Task: estimate the HSE06 result for the C_O–Si_Hf center in ferroelectric orthorhombic hafnium dioxide (charge -1, spin 1/2, on the O site with 4 Hf at a mean 2.18 Å, about C1 symmetry, nucleus: Hf with 6 O at 2.04 to 2.25 Å and 1 C at 2.32 Å, 2.32 Å from the atom with the most spin) (remark: this charge is never the stable one; the electron may be partly the host's own; the isotropic part lacks core polarization).
Answer: ¹⁷⁷Hf HFC principal value Aii (lowest in magnitude) 31.2 MHz, principal component of A(¹⁷⁷Hf) with the second-largest magnitude 33.9 MHz and ¹⁷⁷Hf A-tensor eigenvalue of largest magnitude 49.5 MHz